HSE06 predicts that ordered Sn2PbS0.5Te2.5 (#156) (uniaxially strained by +1.5% along [11-20]) has a unit-cell edge length a of 4.534 Å, a unit-cell parameter c of 21.69 Å, a ρ_calc of 6.712 g/cm³, an avg. NN distance r_NN of 2.988 Å, a shortest center-to-vertex distance in the S coordination polyhedron of 2.654 Å and a longest S–neighbour distance in the first coordination sphere of 3.271 Å.